crystal  case  method  remark  ionization energy from the bulk VBM at the surface with the higher vacuum level [eV]  bulk-referenced IP of the surface with the lower vacuum energy [eV]
free-standing (101) slab of nonpolar orthorhombic (Pbcn) Hf0.5Zr0.5O2 with 5 cation layers  indices based on a 4.9 × 5.7 × 5.2 Å unit cell, layered Hf/Zr ordering, bare surfaces  r²SCAN+rVV10  the same calculation in HSE06 missed its lab check; it may have no barrier to the lower form; only metastable; the k-mesh can miss a band edge  6.91  6.54